DFT results

a-Ga-Zn-O (cation ratio Ga:Zn = 1:5) (defect-free) was studied in LAK on r2SCAN geometries (remark: such values missed their lab check; a learned potential made the glass), where its ¹⁷O C_Q magnitude averaged over sites and over 7 quenched models equals 2.84 MHz, its lowest per-sample mean magnitude of the ¹⁷O nuclear quadrupole coupling constant C_Q across 7 quenched samples equals 2.72 MHz, its largest site-averaged ¹⁷O C_Q magnitude among 7 quenched models equals 2.92 MHz, its 1σ scatter of the mean absolute C_Q = e²qQ/h of ¹⁷O over 7 quenched samples equals 0.08 MHz, its mean size of the quadrupole coupling C_Q of ⁶⁷Zn, mean over 7 quenched samples equals 22.6 MHz and its lowest average absolute ⁶⁷Zn quadrupole coupling constant C_Q of 7 quenched models equals 21.5 MHz.